Simulation summary

Q: What does DFT-PBEsol give for ordered Ge0.125Si0.875 [P3m1, trigonal] (under biaxial strain of -0.5% in the (10-10) plane)?
A: The elastic strain energy is 0.672 meV per atom and the average in-plane normal stress (+ tensile, − compressive) is -1.058 GPa.

Q: What does rigid-ion Morse (force field) give for MnO3Sr2 [Immm, orthorhombic] (under uniaxial strain of +0.5% in the [010] direction) (remark: doubtful: it relaxed to a cell whose proportions differ from the given one's by over 8%)?
A: The elastic strain energy is 0.174 meV per atom and the uniaxial stress (+ tensile, − compressive) is 0.698 GPa.

Q: What does DFT-r2SCAN give for GaAlN2 [R-3m] (+0.8% uniaxial strain along [11-20])?
A: The elastic strain energy is 0.809 meV per atom and the uniaxial stress (+ tensile, − compressive) is 3.764 GPa.

Q: What does CHGNet 0.3.0 (machine-learned potential) give for CSi7 [P-4m2, tetragonal] (under biaxial strain of +0.5% in the (001) plane) (remark: doubtful: it relaxed to a cell whose proportions differ from the given one's by over 8%)?
A: The elastic strain energy is 0.119 meV per atom and the average in-plane normal stress (+ tensile, − compressive) is 0.217 GPa.

Q: What does rVV10 give for PH4Br (phosphonium bromide) [P4/nmm, tetragonal] (shear strain of +1.5% between the [100] and [001] directions)?
A: The elastic strain energy is 0.137 meV per atom and the shearing stress is 0.228 GPa.

Task: estimate the DFT-PBEsol result for ordered BeS0.5Se0.5 [P-4m2, tetragonal] (under uniaxial strain of -0.8% in the [110] direction).
Answer: elastic strain energy 0.410 meV per atom and uniaxial stress (+ tensile, − compressive) -0.874 GPa

Q: What does PET-OMat-S (machine-learned potential) give for AlPS4 (aluminium thiophosphate) [I-4, tetragonal] (under biaxial strain of +1.5% in the (001) plane)?
A: The elastic strain energy is 0.691 meV per atom and the average in-plane normal stress (+ tensile, − compressive) is 0.406 GPa.

Task: estimate the PET-OMAD-S (machine-learned potential) result for YSc2InN4 [Cmmm] (+1% biaxial strain in the (001) plane, other dimensions held).
Answer: elastic strain energy 3.317 meV per atom and average in-plane normal stress (+ tensile, − compressive) 4.206 GPa

Q: What does DFT-r2SCAN give for WN2 (tungsten dinitride) [P-6m2, hexagonal] (under biaxial strain of -2.4% in the (10-10) plane)?
A: The elastic strain energy is 32.36 meV per atom and the average in-plane normal stress (+ tensile, − compressive) is -23.43 GPa.

Task: estimate the DFT-PBEsol result for Ba2F2Te2Zn [P-4m2, tetragonal] (shear strain of +2.25% between the [001] and [100] directions).
Answer: elastic strain energy 1.245 meV per atom and shearing stress 0.687 GPa

Q: What does DFT-r2SCAN give for zinc-blende cadmium monosulfide (under uniaxial strain of +0.75% in the [111] direction)?
A: The elastic strain energy is 0.240 meV per atom and the uniaxial stress (+ tensile, − compressive) is 0.516 GPa.

Q: What does DFT-PBEsol give for CdSSe5Zn5 [Cm, monoclinic] (shear strain of +1.2% between the [001] and [010] directions)?
A: The elastic strain energy is 0.234 meV per atom and the shearing stress is 0.276 GPa.

Task: estimate the DFT (LDA) result for ordered CdS0.25Se0.5Te0.25 [R3m, rhombohedral] (under biaxial strain of +1% in the (10-10) plane).
Answer: elastic strain energy 1.220 meV per atom and average in-plane normal stress (+ tensile, − compressive) 0.697 GPa

Task: estimate the MACE-MPA-0 (machine-learned potential) result for NiPtRu2 [Cmmm, orthorhombic] (under biaxial strain of +1.6% in the (100) plane).
Answer: elastic strain energy 10.08 meV per atom and average in-plane normal stress (+ tensile, − compressive) 7.155 GPa

Q: What does PET-OMat-S+D3(BJ) (machine-learned potential) give for ScI3 (scandium(III) iodide) [R-3, rhombohedral] (under biaxial strain of +1.5% in the (0001) plane)?
A: The elastic strain energy is 2.294 meV per atom and the average in-plane normal stress (+ tensile, − compressive) is 0.624 GPa.

Q: What does DFT-r2SCAN give for BrF2K3 [Immm, orthorhombic] (under uniaxial strain of +1.5% in the [100] direction)?
A: The elastic strain energy is 0.377 meV per atom and the uniaxial stress (+ tensile, − compressive) is 0.318 GPa.